First-principles data

rhombohedral BiGeTe3 in R3m, no. 160; r²SCAN+rVV10; D_calc: 7.16 g/cc; energy relative to competing phases: 93 meV/atom; cohesive energy (E_coh): 2.92 eV/atom; total DOS at the Fermi energy: 0.61 per eV per atom